Computed values

- FeP2O7 in P2_1, no. 4: r2SCAN+U d_NN(P–O) 1.50 Å, d_NN(Fe–O) 1.97 Å
- Pd4ZrSc2Ge4 in Immm, no. 71: r²SCAN d_NN(Pd–Ge) 2.46 Å, d_NN(Zr–Ge) 2.92 Å, d_NN(Sc–Ge) 2.93 Å
- ZrVFe in Imma: r²SCAN d_NN(V–Fe) 2.55 Å, d_NN(Zr–Fe) 2.95 Å
- Nb13NaO33 in C2/m, no. 12: r²SCAN d_NN(Nb–O) 1.76 Å, d_NN(Na–O) 2.55 Å
- CaNiC2 in Amm2: r²SCAN nearest-neighbour C–C distance 1.33 Å, d_NN(Ni–C) 1.96 Å, d_NN(Ca–C) 2.69 Å
- FeNiAs4 in P2/m: r²SCAN d_NN(Fe–As) 2.33 Å, d_NN(Ni–As) 2.38 Å
- LaCoAl in Pbcm: r²SCAN d_NN(Co–Al) 2.49 Å, d_NN(La–Co) 2.93 Å
- Cs3AuTe2 in R-3c: r2SCAN+rVV10 d_NN(Au–Te) 2.60 Å, d_NN(Cs–Te) 3.78 Å
- Bi2PdBa3 in Pnma, no. 62: r2SCAN+rVV10 d_NN(Pd–Bi) 2.94 Å, d_NN(Ba–Pd) 3.29 Å
- Mo5Ta in P4/mmm, no. 123: r²SCAN nearest-neighbour Mo–Mo distance 2.73 Å, d_NN(Ta–Mo) 2.78 Å
- Sr5Rh2Ag2 in Cmce: r²SCAN nearest-neighbour Rh–Rh distance 2.61 Å, d_NN(Sr–Rh) 3.14 Å, d_NN(Sr–Ag) 3.31 Å
- orthorhombic lithium orthothiostannate: r²SCAN d_NN(Sn–S) 2.39 Å, d_NN(Li–S) 2.41 Å
- Y6P2Te3Se in C2/m: r2SCAN+rVV10 d_NN(Y–P) 2.73 Å, d_NN(Y–Se) 2.87 Å, d_NN(Y–Te) 3.07 Å
- C6H8O6U in P-1, no. 2: r2SCAN+rVV10 d_NN(H–C) 1.09 Å, d_NN(C–O) 1.25 Å, d_NN(U–O) 1.77 Å
- Rh3LaB2 in P6/mmm, no. 191: r²SCAN d_NN(Rh–B) 2.23 Å, nearest-neighbour La–La distance 3.13 Å
- CuLi3P3 in C2/m, no. 12: r²SCAN nearest-neighbour P–P distance 2.15 Å, d_NN(Cu–P) 2.30 Å, d_NN(Li–P) 2.56 Å